DFT results

- NbMoReS6, two-dimensional crystal: r2SCAN+D3(BJ) VBM depth below vacuum 5.83 eV
- InGaSSe (R3m), sheet, 3 layers: PBE+D3(BJ) (remark: doubtful) VBM depth below vacuum 4.85 eV
- BiSb3Se2TeS3 (Cm): PBE+D4 heat of formation -0.28 eV per atom
- ScTi2TaO8 (I-4, tetragonal): r2SCANh theoretical band gap 4.11 eV
- GeSi2C2Sn (I-4m2), Sb substituting for Sn, 1 in 5: PBE a 3.536 Å, lattice parameter c 15.21 Å, mean distance between the dopant and its 4 nearest neighbours 2.174 Å, change in cell volume per atom 0.187 %
- Pt2Rh, film with its surfaces parallel to the (0001) planes, approximately 14 Å thick, {111} in cubic notation, with gold replacing the outermost platinum: PBEsol work function φ 5.34 eV
- SiSeS (I212121, orthorhombic): PBE mean interatomic distance between selenium and its 2 nearest neighbouring atoms 2.302 Å
- PtNiGeSi (P21/m, monoclinic): PBEsol cell volume per atom 14.1 Å³ per atom
- In (R-3m, rhombohedral), (11-20) surface plane, 9.0 Å thick: WC work function φ 3.71 eV; vs experiment: In (tetragonal, I4/mmm): work function = 4.12 eV
- rock-salt HfC, (001) surface plane, 11.6 Å thick: LDA DOS near E_F (about ±0.2 eV) 0.151 states/eV per atom
- BN (Fmm2, orthorhombic), C_N, substituted fraction x = 1/12: rev-vdW-DF2 net μ_spin per cell 0.999 μB, maximum atom-resolved spin moment 0.273 μB
- Mg2Zn2SSeTe2 (Pm, monoclinic): PET-OMat-S (machine-learned potential) heat of formation -0.81 eV per atom
- rock-salt GaN (Fm-3m), (001) surface, 6.4 Å film: HSE06 theoretical band gap 0.61 eV; vs experiment: bulk GaN (adamantine): band gap = 3.4 eV (300 K)
- GaFe3O6 (R3): r2SCAN+rVV10 DOS near E_F (about ±0.4 eV) 0.526 states/eV per atom, electron spin polarization in an energy window around E_F -36.05 %, maximum atom-resolved spin moment 3.975 μB
- CsRbSr2Cl6 (Amm2, orthorhombic): PBE average electron effective mass 0.43 mₑ
- PtSn4 (Ccce, orthorhombic), (110) surface plane, 5.6 Å thick: r²SCAN DOS near E_F (about ±0.2 eV) 0.382 states/eV per atom
- ordered MoS1.5Se0.5 (C2/m, monoclinic): LDA cell volume per atom 17.6 Å³ per atom
- pseudobrookite-type MgTi2O5, (001) surface plane, 15.2 Å thick: WC VBM depth below vacuum 6.17 eV
- Al5P3Sb2 (I-4m2): PET-OMat-S+D3(BJ) (machine-learned potential) lowest ω_opt(Γ) (< 0 if imaginary) 52.49 cm-1
- CoCu (C2/m, monoclinic): PBEsol cell volume per atom 10.9 Å³ per atom
- HfZrCN (P4/mmm), neutral Zr vacancy, 32-atom cell: r2SCAN+SOC DOS near E_F (about ±0.4 eV) 0.203 states/eV per atom
- ZrSiC2 (P63mc, hexagonal), (11-20) surface plane, 8.2 Å thick: HSE06@PBE (remark: doubtful: the cells may differ in a second way, such as a distortion that only some of them made, so their differences needn't come from the stated change) theoretical minimum vertical band gap 1.762 eV
- ordered Hf0.5Zr0.5C (P4/mmm, tetragonal), (110) surface plane, 9.3 Å thick: PBE (remark: doubtful: the k-mesh, or the interpolation on it, may be too coarse) DOS near E_F (about ±0.2 eV) 0.145 states/eV per atom
- rutile HfO2, H_i⁰, 24-atom supercell, O-rich conditions: LDA defect formation energy 2.01 eV
- MnP, film with its surfaces parallel to the (100) planes, approx. thickness 8 Å, As instead of the outermost P: PBE work function φ 4.65 eV
- TiNi6Al (P4/mmm), neutral Ti vacancy, 32-atom cell: PBE net μ_spin per cell 4.925 μB, maximum atom-resolved spin moment 0.283 μB
- L12 AuAg3 (Pm-3m): EAM (force field) cell volume per atom 16.8 Å³ per atom
- ordered MgSe0.75S0.25 (Pm-3m, cubic): GW (G0W0@PBE) theoretical band gap 2.97 eV
- Pd4Se (P-421c, tetragonal), (001) surface plane, 8.5 Å thick: r²SCAN mean NN distance 2.458 Å, film thickness (nucleus to nucleus) 7.039 Å, minimum nearest-neighbour distance 2.433 Å
- Bi, film with its surfaces parallel to the (11-20) planes, approx. thickness 14 Å, As instead of the outermost Bi: PBEsol work function φ 4.48 eV
- VZr2NbO8 (I-4): AM05 magnetic moment 0.17 μ_B/atom
- ScGe2NbO8 (I-4): LDA theoretical max. energy gap near E_F 2.919 eV, theoretical HOMO-LUMO gap 2.919 eV